Calculated properties

Calculations on silicon on the aluminum site (site 2 of 5) in NbWAl10 (P312) (1 in 40) with DFT (PBEsol) yield an average DOS within approximately ±0.4 eV of the Fermi level of 0.314 states/eV per atom.

With DFT (PBEsol), we obtain for a neutral vacant strontium site (next to 6 Pt) in Sr4Pt3Ga (Pmm2) (32-atom cell) an average DOS within approximately ±0.4 eV of the Fermi level of 0.501 states/eV per atom.